Computed values

With PBEsol, we obtain for fcc elemental silver a density of 10.77 g/cm³, a mean distance to the nearest neighbour of 2.865 Å, a lattice constant a of 4.052 Å and a mean distance from the Ag site to its 12 nearest neighbours of 2.865 Å. When it is measured, the density is 10490 kg/m³ (>99% pure) and a = 4.09 Å (fcc, 300 K, derived from recommended density).
With PBE+D3(BJ), we obtain for ScBiSe2Te [No. 160] a density of 6.578 g/cm³, a mean distance to the nearest neighbour of 2.823 Å, a lattice constant a of 4.040 Å, a lattice constant c of 28.90 Å and a mean distance from the Bi site to its 6 nearest neighbours of 2.980 Å.
With r2SCAN, we obtain for HfSiC2 [No. 6] a density of 7.783 g/cm³, a mean distance to the nearest neighbour of 1.963 Å, a lattice constant a of 5.513 Å, a lattice constant b of 3.273 Å, a lattice constant c of 13.79 Å and a β of the conventional cell of 98.64 °.
With PBEsol, we obtain for Lu2YAlO6 [I4/m] a density of 7.909 g/cm³, a mean distance to the nearest neighbour of 1.986 Å, a lattice constant a of 5.518 Å, a lattice constant c of 7.750 Å and a mean distance from the Y site to its 6 nearest neighbours of 2.155 Å.
Calculations on HfZrCN [No. 8] with PBEsol yield a density of 10.19 g/cm³ and a mean distance to the nearest neighbour of 2.282 Å.
With PBE, we obtain for MgZn2S3 [No. 156] a density of 3.285 g/cm³, a mean distance to the nearest neighbour of 2.375 Å, a lattice constant a of 3.909 Å, a lattice constant c of 19.19 Å and a mean distance from the S site to its 4 nearest neighbours of 2.396 Å.
Calculations on ErNi4Ag [No. 216] (-0.5% (001) biaxial strain) with PBEsol yield a density of 10.56 g/cm³, a mean distance to the nearest neighbour of 2.544 Å, a shortest distance from Ag to its first shell of neighbours of 2.829 Å, a longest distance from Ag to its first shell of neighbours of 2.964 Å and a strain normal to the (001) plane of 0.615 %.
Calculations on Ni5Cu3Al4 [No. 156] with PBEsol yield a density of 7.088 g/cm³, a mean distance to the nearest neighbour of 2.433 Å, a lattice constant a of 4.013 Å, a lattice constant c of 9.944 Å and a mean distance from the Al site to its 14 nearest neighbours of 2.638 Å.
Calculations on cubic perovskite lanthanum scandate with PBE yield a density of 5.685 g/cm³, a mean distance to the nearest neighbour of 2.207 Å, a lattice constant a of 4.076 Å and a shortest distance from Sc to another atom of 2.038 Å. In experiments on LaScO3 (perovskite, Pnma), the density is 5.786 g/cm³ (from unit-cell volume).
Calculations on Al3AsSb2 [P3m1] with PBE yield a density of 3.952 g/cm³, a mean distance to the nearest neighbour of 2.589 Å, a lattice constant a of 4.291 Å, a lattice constant c of 10.52 Å and a mean distance from the Al site to its 4 nearest neighbours of 2.630 Å.
Calculations on palladium(II) selenide [No. 216] with PBE yield a density of 6.642 g/cm³, a mean distance to the nearest neighbour of 2.469 Å, a lattice constant a of 5.702 Å and a shortest distance from Pd to another atom of 2.469 Å. In the lab, PdSe (P42/m) shows a density of 7.8 g/cm³.
Calculations on LiAuH2O2 [No. 6] with PBEsol yield a density of 6.510 g/cm³, a mean distance to the nearest neighbour of 1.360 Å, a lattice constant a of 3.786 Å, a lattice constant b of 3.029 Å, a lattice constant c of 5.329 Å and a β of the conventional cell of 96.66 °.
With PBE+D3(BJ), we obtain for germanium oxide [No. 87] a density of 4.958 g/cm³, a mean distance to the nearest neighbour of 1.896 Å, a lattice constant a of 9.839 Å, a lattice constant c of 2.895 Å and a shortest distance from Ge to another atom of 1.888 Å. In experiments on GeO2 (α, tetragonal, P42/mnm), the density is 6.239 g/cm³ (293 K).
Calculations on MgCdAl4O8 [No. 216] (+3% (001) biaxial strain) with PBE yield a density of 4.186 g/cm³, a mean distance to the nearest neighbour of 1.941 Å, a shortest distance from Cd to its first shell of neighbours of 2.115 Å, a longest distance from Cd to its first shell of neighbours of 2.115 Å and a strain normal to the (001) plane of -3.673 %.
Calculations on B2NP [No. 156] with PBEsol yield a density of 3.181 g/cm³, a mean distance to the nearest neighbour of 1.689 Å, a lattice constant a of 2.876 Å, a lattice constant c of 4.853 Å and a mean distance from the B site to its first shell of neighbours of 1.696 Å.
Calculations on α-PbSnF4 [P4/nmm] with r2SCAN+rVV10 yield a density of 7.151 g/cm³, a mean distance to the nearest neighbour of 2.276 Å, a lattice constant a of 4.276 Å and a shortest distance from Pb to another atom of 2.492 Å. Measurements on it find a density of 6.57 g/cm³ (tetragonal, X-ray density) and a = 4.226, c = 11.441 Å (tetragonal, 300 K, neutron diffraction).
With rev-vdW-DF2, we obtain for GePb6C7 [R3m] a density of 9.332 g/cm³, a mean distance to the nearest neighbour of 2.039 Å, a lattice constant a of 3.127 Å, a lattice constant c of 88.22 Å and a mean distance from the Pb site to its first shell of neighbours of 2.533 Å.
With r2SCAN, we obtain for Nb3HfO8 [No. 44] a density of 6.730 g/cm³, a mean distance to the nearest neighbour of 2.007 Å, a lattice constant a of 6.891 Å, a lattice constant b of 6.902 Å and a lattice constant c of 12.14 Å.
With LDA, we obtain for Pb5C3Ge2 [R3m] a density of 9.877 g/cm³, a mean distance to the nearest neighbour of 2.282 Å, a lattice constant a of 3.310 Å, a lattice constant c of 64.71 Å and a mean distance from the Pb site to its first shell of neighbours of 3.023 Å.
With PBE, we obtain for PbSiGe [No. 8] a density of 6.059 g/cm³, a mean distance to the nearest neighbour of 2.527 Å, a lattice constant a of 14.16 Å, a lattice constant b of 4.274 Å, a lattice constant c of 6.161 Å and a β of the conventional cell of 115.2 °.
With PBEsol, we obtain for NaCl-type lanthanum nitride a density of 7.020 g/cm³, a mean distance to the nearest neighbour of 2.625 Å, a lattice constant a of 5.250 Å and a mean distance from the N site to its 6 nearest neighbours of 2.625 Å. Measurements on it find a density of 6.9 g/cm³ (X-ray density) and a = 5.302 Å (NaCl type).
With PBEsol, we obtain for rock-salt nickel monoxide (-2% (001) biaxial strain) (remark: not the ground state) a density of 7.243 g/cm³, a mean distance to the nearest neighbour of 2.014 Å, a shortest distance from Ni to its first shell of neighbours of 2.014 Å, a longest distance from Ni to its first shell of neighbours of 2.110 Å and a strain normal to the (001) plane of 2.687 %. As measured, unstrained NiO (Fm-3m) has a density of 6.81 g/cm³.
With PBEsol, we obtain for barium metal [No. 229] a density of 3.885 g/cm³, a mean distance to the nearest neighbour of 4.240 Å, a lattice constant a of 4.896 Å and a mean distance from the Ba site to its 8 nearest neighbours of 4.240 Å. In experiments on it, the density is 3.62 g/cm³ (298 K) and a = 5.01 Å (bcc, 298 K).
Calculations on Ag6AlSb [No. 25] with PBE yield a density of 8.895 g/cm³, a mean distance to the nearest neighbour of 2.901 Å, a lattice constant a of 4.763 Å, a lattice constant b of 6.061 Å, a lattice constant c of 5.147 Å and a mean distance from the Sb site to its 12 nearest neighbours of 3.007 Å.
With PBEsol, we obtain for Cs2Ge2Cl3Br3 [No. 115] a density of 4.112 g/cm³, a mean distance to the nearest neighbour of 2.873 Å, a lattice constant a of 5.346 Å, a lattice constant c of 10.70 Å and a mean distance from the Ge site to its 6 nearest neighbours of 2.674 Å.
Calculations on Sb2WO6 [No. 41] with PBEsol yield a density of 7.150 g/cm³, a mean distance to the nearest neighbour of 1.939 Å, a lattice constant a of 5.313 Å, a lattice constant b of 16.89 Å, a lattice constant c of 5.419 Å and a mean distance from the Sb site to its 6 nearest neighbours of 2.328 Å. In experiments on Sb2WO6 (tungstibite, P21212), the density is 6.9 g/cm³ (single crystal).
With PBEsol, we obtain for GeSiP2O [No. 9] a density of 3.192 g/cm³, a mean distance to the nearest neighbour of 1.926 Å, a lattice constant a of 10.17 Å, a lattice constant b of 6.214 Å, a lattice constant c of 5.882 Å and a β of the conventional cell of 90.27 °.
With PBE, we obtain for Ca2TiSiO6 [No. 225] (uniaxially strained by +2.4% along [001]) a density of 3.949 g/cm³, a mean distance to the nearest neighbour of 1.978 Å, a shortest distance from Ti to its first shell of neighbours of 1.938 Å, a longest distance from Ti to its first shell of neighbours of 1.993 Å and a mean transverse strain of -0.616 %.
Calculations on BaSnZrNbO6 [No. 99] with PBE yield a density of 6.202 g/cm³, a mean distance to the nearest neighbour of 2.207 Å, a lattice constant a of 4.154 Å, a lattice constant c of 8.321 Å and a mean distance from the Sn site to its 12 nearest neighbours of 2.926 Å.
With rev-vdW-DF2, we obtain for NaInClBr [No. 38] a density of 3.601 g/cm³, a mean distance to the nearest neighbour of 2.864 Å, a lattice constant a of 4.344 Å, a lattice constant b of 4.221 Å, a lattice constant c of 12.74 Å and a mean distance from the Na site to its 3 nearest neighbours of 2.913 Å.
Calculations on Co2IrAg [No. 25] with PBEsol yield a density of 13.15 g/cm³, a mean distance to the nearest neighbour of 2.544 Å, a lattice constant a of 2.662 Å, a lattice constant b of 4.186 Å, a lattice constant c of 4.736 Å and a mean distance from the Ir site to its 12 nearest neighbours of 2.629 Å.
With PBE, we obtain for AlInGa2O6 [No. 146] a density of 6.009 g/cm³, a mean distance to the nearest neighbour of 1.953 Å, a lattice constant a of 5.143 Å, a lattice constant c of 13.65 Å and a mean distance from the Al site to its 6 nearest neighbours of 1.962 Å.